{"formula": "a-MoO₃ vs. a-SiO₂ substrate pair (the former modeling Mo native oxide with 4.1 OH/nm², the latter with 4.1 OH/nm²)", "case": "initial uptake of tricarbonyl(trimethylenemethane)ruthenium after the inhibitor acetic acid (100 Pa; a full layer wherever it stays), under 10 Pa of precursor", "xc": "transition-state theory on optB88-vdW//r2SCAN+rVV10 (no better than guessing on published processes)", "remark": "r2SCAN+rVV10 missed its lab check on sticking probabilities; first steps on ideal surfaces, not a film's selectivity; one patch of a glass that a learned potential made; the limits are for a further step that takes 1 s or no time; the reference surface relaxed to a lower form; the slab has a lower form; this approach missed its lab check on selectivity; uptake on SiO2 may be too high; uptake on oxidised Mo is rough", "lower limit of log10 of the uptake rate on oxidised Mo over that on SiO2 (150 °C)": 0.5, "upper limit of log10 of the uptake rate on oxidised Mo over that on SiO2 (150 °C)": 2.1}